## CHCNH2 adsorbed on Co/Si-terminated CoSi2(110)
r2SCAN+rVV10//rev-vdW-DF2 results
remark: the same calculation in rev-vdW-DF2 missed its lab check
binding energy to the surface (negative if bound): -3.28 eV
energy of formation from CH₄(g), NH₃(g) and H₂(g): 2.30 eV

## 4H-SiC in P6₃mc, vacancy–F complex (v_C–F_C), 4H polytype, charge +2, C1 symmetry
r2SCAN meta-GGA results
average F–Si bond length (2 bonds of the defect F, 96-site supercell, single k-point): 1.908 Å
net integrated spin magnetization: 1 μ_B

## one adsorbed Na atom on the bare (110) surface of InAs
DFT (PBEsol) results
remark: the same calculation in r2SCAN+rVV10 missed its lab check on metal adatoms
E_ads (vs. isolated atom, negative = bound): -1.526 eV

## α-Al2O3 in R-3c, interstitial Ag, in its lowest form at each charge
DD-r2SCAN results
remark: the same atoms are lower as another defect; not checked against measurements
relaxation volume at charge +1, Fermi level at the top of the valence band: 18.0 Å³
V_rel (q = +1, E_F = CBM): 26.1 Å³
dΔE_f/dε for (001) in-plane biaxial strain (positive in tension), q = +1, ε_F = 0 at the VBM: -288 meV/%
slope of defect formation energy vs. tensile strain, uniaxial stress along [100], charge +1, Fermi level at the valence band edge: -102 meV/%

## W thermal ALD process WOCl₄/O₂/CH₃OH on W(110), doses: 10 Pa for 2 s then 100 Pa for 10 s then 100 Pa for 10 s, with 5 s purges
a mean-field microkinetic model on optB88-vdW//rev-vdW-DF2 (worse than guessing on published processes) results
remark: this model missed its lab check; saturation is unsure, as dense layers rebuild the surface; no growth of W, with solid W17O47 favoured; that may be false, as this functional puts deposition too far uphill
net W loading per cycle at T = 100 °C: 0.00 atoms/nm²
net W loading per cycle at T = 200 °C: 0.00 atoms/nm²
net W loading per cycle at T = 300 °C: 0.00 atoms/nm²
net W loading per cycle at T = 400 °C: 0.00 atoms/nm²

## clean Au(111) single-crystal surface, ordered monolayer of the thiol C11H22S (R-SH → RS* + ½ H2, R = undec-10-enyl), 5.49 molecules per nm², 2 per cell
r2SCAN+rVV10 on rev-vdW-DF2 geometries results
remark: not checked against measurements; without the herringbone reconstruction
work function of the bare surface: 5.28 eV

## amorphous Ta₂O₅ with 4.7 OH groups/nm², C atom (bonded to 3 H and N; one of 2 alike) of intact adsorbed SiMe3(NMe2), coverage 0.79 per nm²
PBEsol ΔSCF on r2SCAN+rVV10 geometries results
remark: its lab check passed, but had no case like this; one small patch, and a learned potential made the glass; the surface is metastable, as it has a lower form; at best metastable, as a reacted form is lower
C 1s binding energy (referenced to the vacuum level of the adsorbate-free surface, calibrated to one measured line): 289.72 eV

## interfacial diffusion of C at the Cu(111)/TaN(0001) coincidence interface with Ta-terminated WC-type TaN, matched at 4:3 surface cells, rotated by 30°, TaN strained by -0.6% and -0.6%
RPBE results
remark: the same calculation in r2SCAN missed its lab check; an idealized interface; some host atoms leave their sites in the lowest form
C_i migration barrier, [1̄01] direction: 0.36 eV
C_i migration barrier, [12̄1] direction: 0.36 eV

## amorphous In-Ga-Zn oxide (In:Ga:Zn = 2:3:1), Zn atom (neighbours O at 2.05, 2.10, 2.12 and 2.14 Å; H at 1.74 Å; nearest metal Ga at 2.87 Å; 1.74 Å from the defect) at interstitial H (charge -1; as H on metal; nearest metals Zn at 1.7 Å, Zn at 2.0 Å, In at 2.4 Å, In at 2.8 Å and Ga at 3.6 Å)
HSE06 ΔSCF on r2SCAN geometries results
remark: not checked against measurements; a learned potential made the glass; usually not the lowest form at this charge; includes a lasting rearrangement of the glass; without the cell's charged background, about 0.2 eV higher per unit of positive charge
Zn 2p binding energy relative to the average for zinc in the defect-free film: -0.18 eV

## Co in P63/mmc, F migration by the interstitial mechanism, ferromagnetic, at the highest saddle for diffusion in three dimensions, F next to 7 Co
RPBE results
QTAIM atomic charge q(F): -0.74 e
F Bader volume: 7.8 Å³
local magnetic moment on F: 0.12 μ_B
change in total magnetic moment relative to the perfect crystal: 0.6 μ_B

## H-terminated Si₀.₅Ge₀.₅(100)-(2×1) (one H per dimer atom), surface Si atom (bonded to H, Si and Ge, and to F of the adsorbate; level with the adsorbate-free surface's top heavy atom) beside reacted SF4 (split into F3S (on Ge) and F (on Si)), coverage 0.82 per nm²
r2SCAN ΔSCF on r2SCAN+rVV10 geometries results
remark: its lab check passed, but had no case like this; one random arrangement of the alloy; other products may be lower
Si 2p3/2 binding energy (referenced to the vacuum level of the adsorbate-free surface, calibrated to one measured line): 105.23 eV
XPS chemical shift of Si 2p3/2 from the substrate component: 1.28 eV
Si 2p3/2 CLS in the initial-state approximation, relative to the substrate peak: 0.54 eV
final-state (screening) contribution to the Si 2p3/2 binding energy shift from the substrate line: 0.74 eV

## fluorinated β-Ga2O3(010), with 11.6 F per nm², ligand transfer F* + SnCl4 → Cl* + SnFCl3, which hands Cl to a top Ga atom (originally bonded to 3 F and 2 O), 1.37 nm² cell
r2SCAN+rVV10 results
remark: this method missed its lab check on barriers; a higher saddle may lie on the way; a lower path may exist; a more strongly bound state lies off this path; the barrier may be largely the molecule's release from another site; the surface is metastable, as it has a lower form
largest cumulative energy rise from any state to a later one on the reaction and desorption pathway: 1.53 eV